Relaxed structures from a DFT study of interstitial O near the interface of amorphous HfO2 on amorphous InGaZnO4

They can include metastable forms and reference structures, such as a clean host or a free molecule. Learned potentials proposed many of the starting structures, and made any amorphous part.

A periodic cell (Ga20Hf40In20O161Zn20, charge +2), relaxed in HSE06:
261
Lattice="11 0 0 0 11 0 0 0 26.3517" pbc="T T T"
O 6.034 8.462 0.139
In 1.663 9.511 0.176
O 5.33 0.088 0.452
O 4.342 5.773 0.451
O 3.358 8.369 0.681
Ga 0.907 4.222 0.817
O 10.412 5.447 0.839
Zn 5.257 2.017 1.01
In 9.005 2.449 1.112
O 0.308 7.968 1.155
O 7.788 9.872 1.443
Zn 7.027 7.55 1.583
O 7.21 5.446 1.763
In 4.844 9.59 1.792
In 9.78 9.555 1.867
In 1.962 1.076 2.043
O 1.9 5.417 1.977
O 0.815 10.309 1.965
O 6.865 2.472 2.091
Zn 7.303 0.544 2.229
O 1.004 2.938 2.197
O 3.786 2.158 2.287
Ga 9.039 5.576 2.282
In 3.711 6.586 2.299
O 8.845 7.485 2.284
Ga 0.785 6.812 2.537
O 9.23 0.999 2.787
O 9.29 3.776 2.793
O 5.4 7.796 2.784
O 3.293 10.48 2.885
Zn 2.986 3.77 2.973
Zn 6.302 4.133 2.994
O 2.095 7.851 3.2
O 4.586 4.866 3.484
O 5.927 10.873 3.466
O 10.538 6.008 3.641
Ga 1.743 9.637 3.615
Zn 4.301 0.93 3.803
In 0.182 3.944 3.907
O 10.294 9.309 3.933
Zn 8.404 2.459 4.123
O 1.277 0.639 4.166
In 10.254 0.33 4.641
O 7.74 6.015 4.554
In 9.166 7.63 4.561
O 2.061 4.1 4.667
In 5.863 7.2 4.749
Ga 6.889 10.389 4.941
O 6.829 3.297 4.975
O 3.772 6.854 4.95
O 7.332 8.661 5.003
O 10.223 2.694 5.243
O 8.241 0.656 5.341
O 3.781 1.743 5.449
O 2.132 9.46 5.459
In 3.723 4.865 5.595
Ga 7.317 4.829 5.9
Zn 5.468 2.169 6.122
Ga 3.062 8.031 6.132
In 2.065 0.635 6.15
O 5.704 5.624 6.318
O 6.001 0.098 6.392
O 9.96 7.511 6.495
O 0.01 10.732 6.533
O 4.798 8.484 6.752
Zn 0.44 8.783 6.82
Ga 10.657 3.061 7.011
Ga 7.77 0.974 7.176
O 8.378 4.882 7.404
O 1.872 7.422 7.368
O 0.107 4.775 7.456
Ga 4.896 10.141 7.529
O 1.027 1.927 7.627
O 3.349 4.532 7.598
Ga 9.795 6.1 7.613
O 6.521 2.286 7.713
O 3.164 10.728 7.744
O 9.229 2.167 7.819
Zn 5.578 6.966 7.756
Zn 1.786 5.615 8.104
O 8.485 10.582 8.125
In 10.426 0.372 8.466
O 7.214 7.281 8.715
O 0.615 9.52 8.857
In 7.829 3.479 8.959
O 5.773 10.427 9.089
Zn 2.047 2.266 9.195
Ga 4.224 4.54 9.297
O 4.543 6.436 9.296
In 7.583 9.186 9.304
Ga 2.384 9.999 9.286
O 10.263 6.674 9.353
Zn 5.52 1.415 9.49
O 3.954 2.692 9.569
O 6.125 4.478 10.047
O 3.658 8.9 9.986
O 2.413 5.416 10.136
Ga 10.907 8.329 10.096
O 2.166 0.471 10.304
O 7.211 1.958 10.289
O 10.122 0.904 10.414
O 9.019 3.973 10.632
In 6.347 6.602 10.568
Ga 3.171 7.153 10.563
O 9.287 9.018 10.629
Ga 9.623 5.702 10.799
O 1.371 2.765 10.966
O 1.406 7.919 11.093
O 6.49 8.78 11.108
Ga 4.931 9.871 11.078
O 5.058 0.696 11.331
In 8.362 0.693 11.389
Zn 0.663 0.611 11.583
In 3.394 1.852 11.592
O 8.178 6.44 11.629
Zn 6.791 3.368 11.712
Ga 1.699 4.423 11.65
O 10.984 5.222 11.93
O 4.558 6.746 11.902
O 3.489 3.921 12.167
In 9.856 3.275 12.506
In 8.574 8.457 12.559
O 0.281 9.964 12.596
O 4.203 9.425 12.726
O 7.932 2.194 12.909
Ga 4.469 5.221 12.889
Ga 1.034 8.334 12.967
O 8.137 10.533 13.042
O 10.752 1.578 13.197
O 6.201 4.55 13.19
O 2.633 1.025 13.329
O 10.372 7.493 13.376
Zn 5.485 8.225 13.391
O 1.979 6.69 13.455
O 1.139 3.93 13.591
Zn 7.762 5.833 13.744
O 7.194 7.639 13.813
Zn 10.224 10.743 13.949
O 9.345 4.63 14.04
Hf 0.193 5.736 14.144
Zn 3.278 10.316 14.11
Hf 1.407 2.131 14.444
Hf 7.427 1.009 14.637
O 4.231 5.495 14.717
O 1.844 8.861 14.728
O 5.651 2.284 15.039
Hf 2.973 7.117 15.235
O 4.665 8.216 15.221
Hf 5.671 4.247 15.364
O 8.962 10.944 15.436
O 0.651 0.35 15.531
O 6.042 10.881 15.661
O 8.419 2.409 15.756
O 2.851 2.625 15.827
O 7.292 5.28 15.813
O 1.609 5.659 15.83
O 0.091 2.836 15.915
O 10.17 6.035 15.948
O 3.354 10.719 16.038
Hf 9.161 4.305 16.261
Hf 4.486 1.29 16.466
Hf 10.011 1.219 16.602
Hf 1.318 9.75 16.642
O 7.531 8.349 16.683
Hf 5.758 9.084 16.659
O 2.405 7.843 17.11
O 10.821 8.308 17.054
O 5.327 4.221 17.297
Hf 1.714 3.356 17.447
Hf 0.597 6.444 17.43
O 10.826 4.309 17.68
O 5.103 7.377 17.785
O 10.391 10.633 17.839
Hf 9.001 8.886 17.916
O 5.784 1.429 18.009
O 8.269 4.606 18.067
Hf 6.624 6.019 18.05
O 3.421 2.264 18.233
O 9.322 2.044 18.343
O 2.214 10.232 18.323
O 2.061 5.142 18.536
O 5.056 9.861 18.492
O 1.003 1.91 18.558
O 7.924 10.476 18.577
O 8.043 7.245 18.94
Hf 3.486 8.456 18.932
Hf 5.163 3.159 19.107
O 10.535 6.065 19.251
Hf 9.753 3.859 19.371
Hf 9.539 0.484 19.631
Hf 2.493 0.836 19.601
O 5.754 5.223 19.616
O 1.568 7.733 19.615
Hf 6.219 0.17 19.7
O 9.919 8.827 19.855
O 6.814 2.526 20.122
O 4.516 1.241 20.34
Hf 1.298 5.733 20.352
O 4.152 7.47 20.518
O 0.393 0.178 20.573
Hf 9.221 6.947 20.584
O 2.902 9.889 20.583
O 4.055 3.758 20.73
O 0.427 3.956 20.698
O 9.552 2.26 20.849
O 8.722 4.925 20.824
O 8.003 0.166 20.943
Hf 0.737 9.112 20.967
O 2.218 1.907 21.361
Hf 4.519 5.619 21.444
O 5.901 9.816 21.353
Hf 7.488 3.5 21.696
O 0.055 6.935 21.705
Hf 0.334 2.159 21.856
O 7.892 7.764 21.851
O 2.457 5.859 21.963
O 6.399 5.2 22.151
Hf 4.065 9.237 22.188
Hf 4.064 2.278 22.279
O 10.085 9.416 22.402
Hf 7.819 9.751 22.357
O 1.988 8.62 22.542
O 4.047 0.181 22.816
O 6.101 2.467 22.837
O 4.835 7.343 22.938
O 4.063 4.233 23.194
Hf 6.736 6.856 23.306
O 0.514 0.733 23.401
O 8.584 3.044 23.399
Hf 1.434 6.896 23.41
O 0.367 3.224 23.597
O 8.547 5.659 23.741
O 6.868 8.847 23.995
O 8.539 10.837 23.967
O 3.188 1.998 24.241
Hf 10.409 10.176 24.246
O 6.14 0.433 24.531
O 8.586 6.849 24.5
O 3.865 9.275 24.51
Hf 9.862 4.113 24.61
O 0.009 5.858 24.596
Hf 7.103 2.209 24.677
O 2.902 6.327 24.69
O 0.653 8.425 24.848
Hf 4.178 0.224 24.864
O 5.818 5.957 24.895
Hf 1.24 1.789 25.041
Hf 3.855 4.44 25.137
Hf 4.46 7.503 25.448
O 5.494 3.154 25.713
Hf 7.326 10.083 25.715
O 0.231 0.16 25.83
O 8.201 3.683 25.842
O 9.308 9.091 25.81
O 2.167 3.651 25.945
O 8.345 6.518 25.857
Hf 10.301 7.228 25.968
O 10.706 2.917 26.121
O 7.989 1.073 26.202
O 2.616 0.512 26.281
Zn 6.697 4.948 26.322

A periodic cell (Ga20Hf40In20O161Zn20, charge -1, net moment 1 μB), relaxed in HSE06:
261
Lattice="11 0 0 0 11 0 0 0 26.3517" pbc="T T T"
O 7.836 1.083 0.08
O 6.027 8.416 0.171
In 1.706 9.341 0.281
O 4.376 5.749 0.429
O 5.16 0.089 0.481
Ga 0.855 4.343 0.704
O 3.433 8.312 0.664
In 9.522 2.149 0.878
O 10.418 5.636 0.896
Zn 5.205 2.038 0.993
O 0.123 8.005 1.009
Zn 6.941 7.496 1.631
O 7.535 9.809 1.602
O 7.179 5.439 1.663
In 4.846 9.58 1.848
In 1.859 1.048 1.926
In 9.633 9.547 1.871
O 0.711 10.309 1.885
O 0.748 2.853 1.987
O 1.844 5.367 1.968
Zn 7.236 0.632 2.105
O 3.626 2.158 2.215
Ga 9 5.524 2.174
In 3.586 6.641 2.163
Ga 0.566 6.759 2.327
O 8.744 7.458 2.347
O 6.561 2.447 2.394
O 9.213 3.682 2.611
O 9.216 0.918 2.675
Zn 6.148 4.258 2.841
O 5.303 7.745 2.807
O 3.18 10.44 2.838
Zn 2.929 3.804 2.883
O 1.895 7.822 3.041
O 5.809 10.873 3.447
O 4.484 4.91 3.476
O 10.444 5.94 3.611
Ga 1.595 9.602 3.554
Zn 4.194 0.947 3.725
Zn 8.131 2.498 3.829
In 0.08 3.874 3.772
O 10.237 9.309 3.93
O 1.196 0.617 4.115
In 9.078 7.585 4.511
In 10.164 0.38 4.585
O 1.97 3.997 4.583
O 7.615 5.977 4.557
In 5.745 7.158 4.749
Ga 6.817 10.361 4.863
O 3.628 6.837 4.966
O 7.235 8.625 5.003
O 6.793 3.231 5.099
O 10.184 2.662 5.183
O 8.162 0.632 5.264
O 3.721 1.693 5.435
O 2.007 9.409 5.418
In 3.593 4.834 5.545
Ga 7.224 4.803 5.91
In 1.99 0.607 6.087
Zn 5.426 2.135 6.077
Ga 2.961 8.02 6.146
O 5.596 5.597 6.323
O 5.963 0.069 6.357
O 9.882 7.493 6.463
O 10.932 10.745 6.502
O 4.708 8.467 6.741
Zn 0.343 8.793 6.744
Ga 10.616 3.047 6.93
Ga 7.722 0.962 7.094
O 0.042 4.758 7.439
O 8.296 4.894 7.418
O 1.779 7.435 7.406
Ga 4.846 10.136 7.484
O 0.977 1.92 7.6
O 3.257 4.513 7.573
Ga 9.732 6.086 7.587
O 6.454 2.22 7.737
Zn 5.525 6.961 7.73
O 3.099 10.691 7.697
O 9.178 2.165 7.766
Zn 1.713 5.612 8.096
O 8.431 10.599 8.113
In 10.375 0.385 8.437
O 7.157 7.287 8.698
O 0.561 9.531 8.844
In 7.787 3.446 8.933
O 5.711 10.392 9.059
Zn 2.015 2.264 9.153
Ga 4.182 4.532 9.253
O 4.491 6.429 9.27
O 10.22 6.659 9.334
In 7.532 9.19 9.282
Ga 2.34 9.985 9.253
Zn 5.499 1.387 9.455
O 3.92 2.684 9.544
O 6.091 4.476 10
O 3.599 8.895 10.011
O 2.379 5.395 10.117
Ga 10.872 8.317 10.065
O 2.136 0.465 10.27
O 7.171 1.952 10.308
O 10.086 0.906 10.4
O 8.985 3.954 10.622
In 6.312 6.589 10.552
Ga 3.137 7.128 10.55
O 9.252 9.009 10.608
Ga 9.602 5.678 10.789
O 1.349 2.755 10.941
O 1.365 7.889 11.069
O 6.457 8.764 11.091
Ga 4.893 9.839 11.088
O 5.015 0.666 11.295
In 8.332 0.674 11.387
Zn 0.641 0.608 11.556
In 3.368 1.845 11.559
Ga 1.692 4.406 11.639
O 8.158 6.431 11.615
Zn 6.788 3.358 11.706
O 10.981 5.202 11.904
O 4.532 6.725 11.876
O 3.479 3.911 12.152
In 9.867 3.243 12.484
In 8.583 8.446 12.551
O 0.276 9.945 12.562
O 4.226 9.415 12.774
O 7.949 2.172 12.907
Ga 4.46 5.212 12.89
Ga 1.042 8.321 12.955
O 8.075 10.503 13.021
O 10.788 1.565 13.187
O 6.183 4.526 13.151
O 2.635 1.019 13.309
O 1.999 6.695 13.438
O 10.38 7.483 13.36
Zn 5.524 8.267 13.477
O 1.16 3.918 13.587
Zn 7.75 5.797 13.73
O 7.224 7.634 13.831
O 9.388 4.612 13.995
Zn 10.313 10.729 13.973
Hf 0.224 5.729 14.134
Zn 3.279 10.33 14.142
Hf 1.444 2.124 14.467
Hf 7.45 0.969 14.643
O 4.26 5.512 14.714
O 1.854 8.86 14.723
O 5.682 2.259 15.085
Hf 2.994 7.144 15.25
O 4.723 8.209 15.31
Hf 5.67 4.235 15.414
O 8.999 10.894 15.394
O 0.693 0.321 15.515
O 8.461 2.352 15.736
O 7.348 5.19 15.681
O 6.116 10.829 15.721
O 2.898 2.623 15.833
O 1.652 5.671 15.815
O 0.109 2.794 15.922
O 10.211 6.007 15.92
O 3.374 10.745 16.044
Hf 9.203 4.265 16.204
Hf 4.551 1.261 16.535
Hf 10.033 1.158 16.599
Hf 1.333 9.73 16.71
Hf 5.867 9.026 16.763
O 7.552 8.072 16.9
O 2.435 7.857 17.11
O 10.84 8.251 17.113
O 5.393 4.254 17.342
Hf 1.785 3.348 17.47
Hf 0.621 6.403 17.453
O 10.893 4.322 17.655
O 10.502 10.584 17.811
O 5.133 7.382 17.888
O 8.32 4.589 17.962
O 5.868 1.446 18.051
Hf 9.071 8.754 18.116
Hf 6.769 6.079 18.168
O 9.353 1.948 18.325
O 3.493 2.276 18.253
O 2.287 10.247 18.336
O 2.118 5.136 18.54
O 5.142 9.892 18.513
O 1.058 1.952 18.601
O 7.989 10.395 18.574
Hf 3.586 8.477 18.992
Hf 5.242 3.183 19.172
O 8.153 7.172 19.167
Hf 9.843 3.75 19.316
O 10.601 6.115 19.315
O 1.7 7.733 19.626
Hf 9.683 0.372 19.675
Hf 2.572 0.834 19.669
O 5.888 5.251 19.707
Hf 6.339 0.221 19.779
O 10.021 8.929 19.933
O 6.867 2.481 20.189
O 4.574 1.263 20.366
Hf 1.387 5.757 20.369
O 0.584 0.161 20.545
O 8.662 4.768 20.541
O 4.278 7.562 20.623
O 3.027 9.9 20.585
O 0.442 4.014 20.701
O 9.736 2.158 20.767
O 4.196 3.818 20.802
Hf 9.27 6.696 20.91
O 8.126 0.099 20.955
Hf 0.872 9.118 20.971
O 2.283 1.995 21.366
O 5.996 9.917 21.457
Hf 4.673 5.726 21.619
Hf 7.512 3.582 21.749
O 0.19 7.039 21.71
O 7.835 7.807 21.792
Hf 0.401 2.231 21.89
O 2.543 5.914 21.985
Hf 4.124 2.33 22.33
O 6.519 5.243 22.315
Hf 4.203 9.22 22.253
O 10.233 9.755 22.371
Hf 7.914 9.711 22.459
O 2.106 8.678 22.558
O 4.03 0.225 22.836
O 8.97 5.659 22.841
O 6.155 2.447 22.884
O 5.006 7.362 23.055
O 8.695 2.936 23.248
O 4.145 4.288 23.224
Hf 1.558 6.974 23.438
O 0.577 0.832 23.457
O 0.395 3.412 23.518
Hf 7.293 6.77 23.563
O 9.373 8.499 23.817
O 8.457 0.111 24.016
O 6.939 8.802 24.136
O 3.219 2.101 24.276
Hf 9.688 4.454 24.35
Hf 10.349 10.38 24.379
O 3.95 9.282 24.49
O 6.066 0.386 24.613
Hf 7.306 2.007 24.572
O 0.106 6.062 24.566
O 2.964 6.366 24.707
Hf 4.08 0.25 24.867
O 5.91 5.905 24.875
O 0.698 8.747 24.892
Hf 1.171 2.056 25.002
Hf 3.971 4.402 25.189
O 8.489 6.287 25.271
Hf 4.609 7.471 25.291
O 8.232 3.598 25.603
Hf 10.091 7.44 25.657
O 5.532 3.125 25.757
Hf 7.187 10.067 25.83
O 10.757 0.805 25.904
O 10.72 3.344 25.925
O 2.24 3.702 25.992
O 2.356 0.417 26.145
O 9.241 9.398 26.077
Zn 6.85 4.841 26.205
